Simulation summary

Compound & Symmetry & System & Functional & Remark & ΔHf [eV per atom] \\
\hline
ordered Hf1.5Zr0.5Mo3Cr & R3m & - & AM05 & doubtful: it includes the strain energy of another functional's geometry & -0.11 \\
BaCaAuSb & F-43m & - & PBEsol & - & -0.86 \\
ordered Mg0.25Hg0.75Se0.25Te0.75 & Amm2 & - & optPBE-vdW & - & -0.28 \\
Cs2PbCl6 & P-3m1 & - & mBEEF & - & -1.57 \\
TeSO4 & Ima2 & - & r²SCAN & - & -1.06 \\
LiAg2AsSe4 & I-4 & - & LDA & doubtful: it includes the strain energy of another functional's geometry & -0.20 \\
ordered KAuSe0.75S0.25 & Pm & - & PET-MAD-S 1.6 (machine-learned potential) & - & -0.85 \\
intermetallic TiAg4Al & Cmmm & - & MACE-MPA-0 (machine-learned potential) & - & -0.01 \\
lithium molybdenum bromide (Li2MoBr6) & R-3 & - & TM & doubtful: it includes the strain energy of another functional's geometry & -1.19 \\
intermetallic MgLuScIn & F-43m & - & AM05 & - & -0.29 \\
TiGeTe & P4/nmm & - & MS-PBEl & - & -0.62 \\
indium tantalate & Cmmm & - & HSE06 & - & -2.40 \\
ordered CuGaTe1.5S0.5 & C2 & - & PBEsol & - & -0.31 \\
ordered Zr2Sn0.5Ge0.5 & Imma & - & LDA & doubtful: it includes the strain energy of another functional's geometry & -0.61 \\
intermetallic ScRhAu2 & P4/mmm & - & AM05 & - & -0.69 \\
ordered Mg0.5Zn0.5CN2 & R-3m & 1/1 superlattice & rVV10 & doubtful: it includes the strain energy of another functional's geometry & -0.43 \\
Ag2ZnSiS4 & I-4 & - & MS0 & doubtful: it includes the strain energy of another functional's geometry & -0.50 \\
tantalum tungsten silicide (Ta2WSi6) & C222 & - & WC & - & -0.47 \\
CaB2SiO6 & R-3 & - & RPA@r2SCAN & - & -2.95 \\
lithium cadmium bismuth fluoride (LiCdBiF6) & P3 & - & r²SCAN & - & -2.67 \\
scandium indium yttrium nitride (Sc2In2YN5) & C2/m & - & r2SCAN+D3(BJ) & doubtful: it includes the strain energy of another functional's geometry & -1.28 \\
ordered Ru2NiAl2.5Ga0.5 & I4/mmm & - & vdW-DF & doubtful: it includes the strain energy of another functional's geometry & -0.55 \\
calcium zinc oxysulfide & P63mc & - & HSE06 & - & -1.98 \\
ordered Sr0.5Ca0.5Bi2O4 & Cm & - & MACE-MPA-0+D3(BJ) (machine-learned potential) & - & -1.93 \\
intermetallic Nb3Au & Pm-3n & - & HSE06 & doubtful: it includes the strain energy of another functional's geometry & -0.11 \\
Pb3SiO6 & R-3 & - & MACE-MPA-0 (machine-learned potential) & - & -1.50 \\
sodium lithium oxide (NaLi5O6) & Cm & - & PBEsol+D3 & - & -1.51 \\
Cd4ZnSeTe4 & R3m & - & HSE06 & - & -0.62 \\
ordered Ca2Ta0.5Nb0.5N3 & C2 & - & r²SCAN & - & -1.44 \\
BiHBr2 & P63/mmc & - & rVV10 & - & -0.50 \\
lanthanum yttrium selenide (La3YSe6) & P3m1 & - & HSE06 & - & -2.15 \\
Cs2H2S & I4/mmm & - & RPA@r2SCAN & - & -0.79 \\